First-principles data

SCAN predicts that NbCo3S4 [P-43m] (remark: not the ground state) has a magnetic moment per atom of 0.8 Bohr magnetons per atom.
DFT-r2SCAN predicts that RbSnGaF₆ [P1] (constrained to the RbSnAlF₆ lattice) (remark: doubtful) has a lowest zone-centre optic mode frequency (negative when imaginary) of 30.31 1/cm, an orientationally averaged electronic relative permittivity εr,∞ of 2.483 and a zero-frequency electronic refractive index (directional average) of 1.576.